crystal; symmetry; system; functional; remark; result
TiTaN2; I41/amd; interstitial W atom (W_i), alloy with ordered site occupancies; r2SCAN; not checked against measurements; solution energy (against bulk W) 9.06 eV
Ti2N; P42/mnm; Sn on Ti's site, rich limits set by the pure elements or spontaneous vacancies, ignoring other compounds; PBEsol on r²SCAN geometries; not checked against measurements; "solution energy (Ti-rich, Sn from bulk Sn) 3.92 eV; solution energy (N-rich, Sn from bulk Sn) 1.71 eV"
RuTi; Pm-3m; Cu-on-Ru substitution (Cu_Ru), chemical potentials bounded by the elemental phases or spontaneous vacancy formation, competing compounds not considered; RPBE on r²SCAN geometries; not checked against measurements; "solution energy (Ru-rich, Cu from bulk Cu) 1.56 eV; solution energy (Ti-rich, Cu from bulk Cu) 0.08 eV"
amorphous ZrSiO4; -; one He atom, at one cell's lowest site, centred 2.56 Å from the nearest atom of the undisturbed glass, closest contact He to O 2.63 Å; PBE0-D3(BJ) on r²SCAN+rVV10 geometries; "not checked against measurements; a learned potential made the glass"; solution energy (from the free gas, negative if bound) 0.00 eV
TiAl3 (titanium trialuminide); I4/mmm; Ir-on-Al substitution (Ir_Al), lowest-energy inequivalent site; PBEsol on r²SCAN geometries; not checked against measurements; solution energy (against bulk Ir and bulk Al) -0.33 eV
interstitial Sn in amorphous W4N; -; optimized from starting points in the largest free-volume pockets, avg. over sites; RPBE on r²SCAN geometries; "not checked against measurements; a learned potential made the glass"; solution energy (against bulk Sn) 2.12 eV
titanium(IV) carbide (TiC); Fm-3m; Mn at the C position; RPBE on r²SCAN geometries; not checked against measurements; solution energy (against bulk Mn and diamond) 4.99 eV
phosphosilicate glass (PSG) with P:Si = 1:8 (Si32P4O74 model); -; one NO molecule, lowest-energy site in one cell, centered 3.29 Å from the nearest atom of the pristine glass, shortest O–O contact 3.08 Å; rev-vdW-DF2 on r²SCAN+rVV10 geometries; "not checked against measurements; the glass is a bond-switching model; the search can miss sites where the gas takes an electron or reacts"; solution energy (from the free gas, negative if bound) -0.31 eV
amorphous carbon hydrogenated to 36 at.% H (model composition C96H54); -; one N2 molecule, at the minimum-energy site of one simulation cell, centre 2.69 Å from the closest atom of the guest-free glass, closest contact N···H = 2.62 Å; r²SCAN on r²SCAN+rVV10 geometries; "not checked against measurements; the glass is a bond-switching model; for the intact gas, which may also react with the glass"; solution energy (from the free gas, negative if bound) -0.04 eV
interstitial Ir in amorphous HfO2; -; net charge +3, Fermi energy at midgap, cell average over ground-state sites; HSE06 on r²SCAN geometries; "not checked against measurements; a learned potential made the glass; the glass settled further in some cells"; solution energy (against a free Ir atom) -3.31 eV
borophosphosilicate glass with three B and two P to 14 Si (modelled as Si28B6P4O75); -; one H2 molecule, at one cell's lowest site, centred 2.75 Å from the nearest atom of the undisturbed glass, closest contact H to O 2.51 Å; r²SCAN on r²SCAN+rVV10 geometries; "not checked against measurements; the glass is a bond-switching model"; solution energy (from the free gas, negative if bound) -0.06 eV
RhAl (rhodium aluminide); Pm-3m; H at a vacancy trap on the Al sublattice, H adjacent to 2 Rh and 1 Al, including the cost of creating the Al vacancy, relative to gas-phase H2 and pure aluminum; r²SCAN+rVV10 on rescaled r²SCAN geometries; not checked against measurements; "solution energy (without zero-point energy) 2.52 eV; solution energy (with zero-point energy from r2SCAN) 2.56 eV"
TaC (tantalum monocarbide); Fm-3m; Zn-on-C substitution (Zn_C), chemical potentials bounded by the elemental phases or spontaneous vacancy formation, competing compounds not considered; optB86b-vdW on r²SCAN geometries; not checked against measurements; "solution energy (Ta-rich, Zn from bulk Zn) 3.49 eV; solution energy (C-rich, Zn from bulk Zn) 4.09 eV"
an extra Cu atom in amorphous TeO2; -; charge +2, Fermi level at mid-gap, mean over cells' lowest sites; r²SCAN+rVV10 on r²SCAN geometries; "not checked against measurements; a learned potential made the glass"; "solution energy (against bulk Cu) 0.61 eV; solution energy (against a free Cu atom) -3.53 eV"
amorphous SiO2 network; -; one NH3 molecule, at the minimum-energy site of one simulation cell, centre 2.48 Å from the closest atom of the guest-free glass, closest contact N···Si = 2.03 Å; r²SCAN+rVV10; "not checked against measurements; a learned potential made the glass"; "solution energy (from the free gas, negative if bound) -0.75 eV; zero-point correction to the solution energy 0.16 eV"
organosilica glass (SiCOH) with Si:CH3 = 3:1 (model composition Si30C10O55H30); -; one He atom, at the minimum-energy site of one simulation cell, centre 2.98 Å from the closest atom of the guest-free glass, closest contact He···O = 2.99 Å; PBE0-D3(BJ) on r²SCAN+rVV10 geometries; "not checked against measurements; the glass is a bond-switching model"; solution energy (from the free gas, negative if bound) -0.05 eV